First-principles data

DFT-r2SCAN run on Al-site Sc at the commensurate Al₃Sc(111)/TaN(0001) heterointerface, with TaN in the WC structure type and Ta-terminated, most stable site, one antisite atom per 0.87 nm², matched at 1:4 surface cells, rotated by 0°, TaN strained by -1.6% and -1.6% (remark: an idealized interface, with no sites tried inside the TaN) finished: Sc antisite to nearest Al separation = 2.88 angstrom, Sc antisite to nearest Ta separation = 2.94 angstrom, shortest Sc-Sc bond length at the antisite atom = 2.95 angstrom, Sc antisite to nearest N separation = 3.90 angstrom, Hirshfeld-derived magnetic moment on the antisite Sc atom = 0.00 Bohr magnetons, Voronoi atomic volume of the antisite Sc atom = 18.1 Å^3
DFT-r2SCAN run on substitutional Sc on the Al site at the Σ5 (310)[001] symmetric tilt grain boundary in L1₂-ordered Al₃Sc, most stable site, one antisite atom per 1.06 nm² finished: Sc antisite to nearest Al separation = 2.72 angstrom, shortest Sc-Sc bond length at the antisite atom = 3.13 angstrom, Bader atomic charge, Sc antisite atom = 1.13 e, Hirshfeld-derived magnetic moment on the antisite Sc atom = 0.00 Bohr magnetons, Voronoi atomic volume of the antisite Sc atom = 17.8 Å^3